* silanol-terminated SiO2 (α-cristobalite, (101) face) with 4.9 single ≡Si–OH sites per nm², C atom (in C12H14Hf; bonded to 3 H and C; one of 2 alike) of the adsorbed product of the step O-Hf(MeCp)2(OMe)* + H → O-Hf(MeCp)2* + MeOH (earlier: Hf(MeCp)2Me(OMe) binds at O-H and loses Me as CH4), θ = 0.61 nm⁻²: PBEsol ΔSCF on r2SCAN+rVV10 geometries (remark: not checked against measurements; the product may have lower forms) core-level C 1s binding-energy shift (relative to C bonded to 3 H and C in gaseous Hf(MeCp)2Me(OMe)) -0.29 eV
* Ru(0001), with a quarter layer of O in hcp hollows (2×2), C atom (bonded to 2 F and C, and to Ru of the surface) of intact adsorbed hexafluorobutadiene, coverage 0.99 per nm²: PBEsol ΔSCF on r2SCAN+rVV10 geometries (remark: not checked against measurements; at best metastable, as a reacted form is lower; a bond of the surface opens) ΔBE(C 1s) vs. C bonded to 2 F and C in C4F6(g) after adding Φ of the adsorbate-free surface -3.23 eV